Calculated properties

Calculations on NiAg2Cu4 (space group No. 107) (16 GPa) with PBEsol yield a mean atomic volume of 12 Å3/atom.